Calculated properties

Formula	Space group	System	Method	Remark	Result
alpha-Mo₃Gd₂O₁₂	-	species: O2	r2SCAN+U	-	energy cost of O₂ loss 3.88 eV per molecule; mass of O₂ liberated in step 1 per unit mass of starting material 4.0 %
Nb₄Ti₃Ba₂O₁₈	No. 14	-	r2SCAN+U	-	energy cost of O₂ loss 7.81 eV per molecule; mass of O₂ liberated in step 1 per unit mass of starting material 2.4 %
HgNaAsO₄	No. 63	-	r2SCAN meta-GGA	the crystal is unstable	energy cost of O₂ loss 0.88 eV per molecule
IrYNaO₄	No. 62	-	r2SCAN meta-GGA	the crystal is unstable	energy cost of O₂ loss 2.21 eV per molecule
chernovite (YAsO₄)	-	-	HSE06 hybrid DFT	-	energy cost of O₂ loss 4.58 eV per molecule; mass of O₂ liberated in step 1 per unit mass of starting material 17.6 %
W₂ZnLi₂O₈	No. 2	-	r2SCAN+U	-	energy cost of O₂ loss 6.12 eV per molecule; mass of O₂ liberated in step 1 per unit mass of starting material 8.3 %
HfSrGeO₅	No. 15	-	r2SCAN meta-GGA	-	energy cost of O₂ loss 5.88 eV per molecule; mass of O₂ liberated in step 1 per unit mass of starting material 7.6 %
VCaSiO₅	No. 14	-	r2SCAN+U	-	energy cost of O₂ loss 4.45 eV per molecule; mass of O₂ liberated in step 1 per unit mass of starting material 3.6 %
Ru₂Ba₃O₇	No. 139	-	r2SCAN meta-GGA	the crystal is unstable	energy cost of O₂ loss 4.37 eV per molecule
ilmenite-type ZnSnO3	R-3	-	HSE06 hybrid DFT	the crystal is unstable	energy cost of O₂ loss 4.75 eV per molecule
TiHfPb₂O₆	No. 107	-	r2SCAN+U	the crystal is unstable	energy cost of O₂ loss 4.82 eV per molecule
cubic perovskite BaNbO3	Pm-3m	species: O2	r2SCAN meta-GGA	-	energy cost of O₂ loss 9.93 eV per molecule; mass of O₂ liberated in step 1 per unit mass of starting material 3.8 %
U₂Y₃O₁₀	No. 12	-	r2SCAN+U	the crystal is unstable	energy cost of O₂ loss 2.99 eV per molecule
GaMnNd₂O₆	No. 14	-	r2SCAN meta-GGA	the crystal is unstable	energy cost of O₂ loss 7.06 eV per molecule
Ti₄ZrPb₅O₁₅	No. 35	-	r2SCAN+U	the crystal is unstable	energy cost of O₂ loss 4.97 eV per molecule
xanthiosite (Ni₃As₂O₈)	No. 14	species: O2	r2SCAN+U	-	energy cost of O₂ loss 3.73 eV per molecule; mass of O₂ liberated in step 1 per unit mass of starting material 4.0 %
double perovskite IrZnLa₂O₆	-	-	r2SCAN meta-GGA	the crystal is unstable	energy cost of O₂ loss 2.64 eV per molecule
Sn₃SrO₄	No. 190	-	HSE06 hybrid DFT	the crystal is unstable	energy cost of O₂ loss 3.83 eV per molecule
ilmenite SnMgO₃	-	-	HSE06 hybrid DFT	the crystal is unstable	energy cost of O₂ loss 4.90 eV per molecule
spinel Cu₂GeO₄	No. 141	-	r2SCAN meta-GGA	the crystal is unstable	energy cost of O₂ loss 2.79 eV per molecule
IrScSr₂O₆	No. 12	-	r2SCAN meta-GGA	-	energy cost of O₂ loss 3.71 eV per molecule; mass of O₂ liberated in step 1 per unit mass of starting material 5.0 %
TiHf₂O₆	No. 136	species: O2	r2SCAN meta-GGA	-	energy cost of O₂ loss 8.24 eV per molecule; mass of O₂ liberated in step 1 per unit mass of starting material 1.4 %
triple perovskite Ir₂Ba₃NaO₉	No. 194	-	r2SCAN meta-GGA	-	energy cost of O₂ loss 3.11 eV per molecule; mass of O₂ liberated in step 1 per unit mass of starting material 3.2 %
Ti₂MnMgO₆	No. 146	-	r2SCAN+U	the crystal is unstable	energy cost of O₂ loss 8.37 eV per molecule
HgMg₃O₄	No. 31	-	r2SCAN meta-GGA	the crystal is unstable	energy cost of O₂ loss -0.43 eV per molecule